DFT results

* clean hexagonal La₂O₃(0001) surface after substitution of 0.8 O nm⁻² by 2 Br each, reaction O(surface) + Br2(g) → 2 Br(surface) + 1/2 O2(g), lateral cell area of 1.20 nm²: rev-vdW-DF2//r²SCAN+rVV10 (remark: not checked against measurements) avg. reaction energy, zero to current coverage -0.88 eV
* (100) surface of Si₀.₅Ge₀.₅, reconstructed p(2×2) with buckled dimers and initially bare, after adsorbing 6.5 Cl per square nanometre, reaction 1/2 Cl2(g) → Cl(surface), lateral cell area of 1.23 nm²: r²SCAN+rVV10 (remark: this method missed its lab check on metals; one random arrangement of the alloy) avg. reaction energy, zero to current coverage -2.53 eV, average ΔE of reaction over the coverage range from 4.9 per nm² to the present coverage -2.47 eV
* GaN(0001) with a 3:4 F:top-layer Ga ratio, after substitution of 3.8 N nm⁻² by 3 F apiece, reaction N(surface) + 3/2 F2(g) → 3 F(surface) + 1/2 N2(g), lateral cell area of 1.05 nm²: RPBE//r²SCAN+rVV10 (remark: not checked against measurements; a rebuilt layer, which a real surface needn't reach; the polar slab has an unscreened field) avg. reaction energy, zero to current coverage -8.83 eV
* β-Si₃N₄(101̄0) with 4.5 NH₂ and 4.5 NH per nm², after Cl-for-NH₂ exchange at 4.5 per nm², reaction NH2(surface) + HCl(g) → Cl(surface) + NH3(g), lateral cell area of 1.32 nm²: HSE06//r²SCAN+rVV10 (remark: not checked against measurements) avg. reaction energy, zero to current coverage -0.18 eV, average ΔE of reaction over the coverage range from 3.0 per nm² to the present coverage -0.09 eV